Calculated properties

At the MACE-MPA-0 (machine-learned potential) level, Ge2ZrTiO6 (I4mm) (remark: without LO-TO splitting) shows a highest phonon wavenumber at q = 0 (without LO–TO splitting) of 845 1/cm.